First-principles data

formula, system, method, remark, result
the reaction CCCH2CH2C(O)O* → CCCH2CHC(O)O* + H* on Ir(100), -, r2SCAN+rVV10//rev-vdW-DF2, the same calculation in rev-vdW-DF2 missed its lab check, transition-state energy relative to the adsorbed reactant 0.88 eV
dissociation of adsorbed AlCl3 into adsorbed AlCl2 and Cl on Al/Ni-terminated NiAl(110) at a preadsorbed Ni coverage of 22.4 nm⁻², slab cell with a surface area of 0.94 nm², RPBE//rev-vdW-DF2, "the surface itself rearranges; the program warned about an electronic state; the layer rearranges into a higher form than its reference, and a lower one may exist", transition-state energy relative to the adsorbed reactant 0.70 eV
reaction C2* → 2 C* on Al/Co-terminated CoAl(110) precovered with 14.3 Al per nm², slab cell with a surface area of 0.91 nm², r2SCAN+rVV10//rev-vdW-DF2, "the same calculation in rev-vdW-DF2 missed its lab check on clean surfaces' barriers; an adsorbed state may be short-lived; the barrier may be too high, as the path starts above the reactants' lowest state; the surface itself rearranges; the slab's lower magnetic state isn't used", transition-state energy relative to the adsorbed reactant 1.25 eV
the reaction Rh(acac)(cod)* → Rh(acac)* + cod* on Rh(111) precovered with 15.9 Zn per nm², "1.57 nm² cell, acac: acetylacetonate, cod: 1,5-cyclooctadiene", r2SCAN+rVV10//rev-vdW-DF2, "the same calculation in rev-vdW-DF2 missed its lab check on clean surfaces' barriers; only an estimate, as no saddle converged; the slab's lower magnetic state isn't used", transition-state energy relative to the adsorbed reactant 1.35 eV; apparent activation energy relative to the gas-phase reactant 0.31 eV
the reaction Zr(CH3C(CH2)CH3)Cl3* → ZrCl3* + CH3C(CH2)CH3* on Al-terminated D023-ZrAl3(110), -, rev-vdW-DF2, this method missed its lab check, transition-state energy relative to the adsorbed reactant 1.22 eV
the reaction MoCp2Cl2* → MoCp2Cl* + Cl* on Mo(110) precovered with 14.3 Zn per nm², 1.75 nm² cell, RPBE//rev-vdW-DF2, -, transition-state energy relative to the adsorbed reactant 0.06 eV; apparent activation energy relative to the gas-phase reactant 0.04 eV
the reaction Ru(CH2CHCH2)2* → Ru(CH2CHCH2)(CH2CHCH)* + H* on Ru(0001), -, RPBE//rev-vdW-DF2, -, transition-state energy relative to the adsorbed reactant 0.32 eV
reaction Ni(CH2CHCH2)(Cp)* → Ni(Cp)* + CH2CHCH2* on Ni/Si-terminated NiSi(111) precovered with 2.6 N(CH3)2 per nm², slab cell with a surface area of 1.16 nm², RPBE//rev-vdW-DF2, "the layer rearranges into a higher form than its reference, and a lower one may exist; the barrier may be too high, as the path starts above the reactants' lowest state; the reactant is unbound in this method, so this means little", transition-state energy relative to the adsorbed reactant 0.79 eV
SiHI2* → SiHI* + I* on Co/Si-terminated CoSi2(110), -, rev-vdW-DF2, this method missed its lab check, transition-state energy relative to the adsorbed reactant 0.05 eV
reaction CCHCHCHC* → CHCHC* + CHC* on Al/Cu-terminated θ-CuAl2(101), -, r2SCAN+rVV10//rev-vdW-DF2, "the same calculation in rev-vdW-DF2 missed its lab check; the barrier may be too low, as DFT didn't follow the whole path", transition-state energy relative to the adsorbed reactant 1.31 eV
the reaction AlH(iPr-amd)* → AlH* + iPr-amd* on Al/Cu-terminated η2-CuAl(001) (axes b < c < a), "iPr-amd: N,N'-diisopropylacetamidinate", optB88-vdW//rev-vdW-DF2, "the same calculation in rev-vdW-DF2 missed its lab check; the barrier may be far too high, as the path may not begin at the reactant's lowest pose", transition-state energy relative to the adsorbed reactant 1.01 eV